{"formula": "CoBaO₂H", "sg": "P4/mmm", "xc": "r²SCAN", "magnetic moment per atom [μ_B/atom]": 0.53}
{"formula": "MnMgSe₂", "sg": "P-4m2", "case": "at p = 1.5 GPa", "xc": "PBEsol+SOC", "magnetic moment per atom [μ_B/atom]": 1.25}
{"formula": "V₃Se₂Te₄", "sg": "P-6m2", "xc": "rVV10", "magnetic moment per atom [μ_B/atom]": 0.33}
{"formula": "NpAg₃O₄", "sg": "Fmmm", "xc": "LDA+U", "magnetic moment per atom [μ_B/atom]": 0.25}
{"formula": "NiPt", "sg": "Pmmn", "lab value": "NiPt (disordered, Fm-3m): saturation moment per atom 0.25 μB (disordered, vibrating sample magnetometer)", "xc": "LDA", "magnetic moment per atom [μ_B/atom]": 0.44}
{"formula": "PdFePt₂", "sg": "Imm2", "case": "with the lattice vectors of Pt₂FeCo", "xc": "r²SCAN", "magnetic moment per atom [μ_B/atom]": 1.03}
{"formula": "Fe3Co4Mn3", "sg": "P3m1", "case": "on the lattice of Fe3Co4Pd3", "xc": "HSEsol", "magnetic moment per atom [μ_B/atom]": 2.87}
{"formula": "Mn₆ZrGe₆", "sg": "P6/mmm", "case": "120° spin structure", "xc": "WC", "magnetic moment per atom [μ_B/atom]": 0.00}
{"formula": "In5MnPt6", "sg": "Immm", "xc": "optB88-vdW", "magnetic moment per atom [μ_B/atom]": 0.36}
{"formula": "UNa₂O₃", "sg": "C2/m", "xc": "mBEEF", "remark": "doubtful: the cell isn't fully relaxed", "magnetic moment per atom [μ_B/atom]": 0.33}
{"formula": "Ni₂Fe₂Mn₃", "sg": "Imm2", "case": "at p = 20 GPa", "xc": "HSE06", "remark": "doubtful: the run may have ended in a false, metastable or unconverged electronic or spin state", "magnetic moment per atom [μ_B/atom]": 2.02}
{"formula": "RuLaBa₂O₆", "sg": "P-1", "xc": "HLE17", "magnetic moment per atom [μ_B/atom]": 0.30}